Simulation summary

Task: estimate the SevenNet-l3i5 (machine-learned potential) result for Ga_Ge in GeI2 (space group P63mc, #186) (1/8 substitution) (remark: doubtful: it includes the strain energy of another functional's geometry).
Answer: energy of substitution 0.03 eV

Task: estimate the r²SCAN result for B_C (site 4 of 6) in Sn2Si5C6Ge (space group R3m, #160) (1/18 substitution).
Answer: energy of substitution -0.49 eV

Q: What does PBEsol give for In substituting for Si in Ca2Pt6Si3 (space group P31m) (1 in 9)?
A: The energy of substitution is 1.55 eV.

Task: estimate the SOGGA result for Fe_Ge (site 1 of 2) in YGe2NbO8 (space group I-4m2, #119) (1/6 substitution).
Answer: energy of substitution 2.44 eV

Task: estimate the PBEsol result for O_B in AlB2-type YB2 (1/16 substitution).
Answer: energy of substitution -2.15 eV

Q: What does r²SCAN give for B_C (site 1 of 3) in Si4C3Ge (space group Pmn21, #31) (1/12 substitution)?
A: The energy of substitution is 0.00 eV.

Q: What does r²SCAN give for Pb_Rh in CuRhSiS4 (space group Imma, #74) (1/4 substitution) (remark: doubtful)?
A: The energy of substitution is 2.89 eV.

Task: estimate the LDA result for Sb_Zn in CdZnGeO4 (space group Imma, #74) (1/4 substitution) (remark: doubtful: it includes the strain energy of another functional's geometry).
Answer: energy of substitution 2.93 eV

Q: What does r²SCAN give for Ag_Cu in YCuSnS3 (space group Ama2, #40) (1/6 substitution)?
A: The energy of substitution is 0.49 eV.

Q: What does HSE06 give for In substituting for Pd in Ba4PdAg3 (space group Pmm2) (1 in 4)?
A: The energy of substitution is 0.52 eV.

Task: estimate the LDA result for As_Se in ZnGa2Se4 (space group P-42m, #111) (1/16 substitution) (remark: doubtful: it includes the strain energy of another functional's geometry).
Answer: energy of substitution 1.75 eV

Q: What does PBEsol give for Br substituting for Se in CdHg3SeTe3 (space group R3m) (1 in 4)?
A: The energy of substitution is -0.04 eV.

Task: estimate the HSE06 result for Cl_S (site 1 of 2) in Sc4SeS3 (space group Cmmm, #65) (1/12 substitution).
Answer: energy of substitution 2.36 eV

Q: What does PBEsol give for Ca_K in KTaO3 (space group C2/c, #15) (1/8 substitution)?
A: The energy of substitution is -0.96 eV.

Q: What does GAM give for Nb substituting for Ta (site 1 of 2) in Ta3PbS6 (space group P63/mcm) (1 in 12)?
A: The energy of substitution is -0.20 eV.

Q: What does r²SCAN give for Rh_Co (next to 1 Fe, 4 Sb and 3 Sc) in ScFeCo2Sb2 (space group Pmn21, #31) (1/8 substitution)?
A: The energy of substitution is -0.95 eV.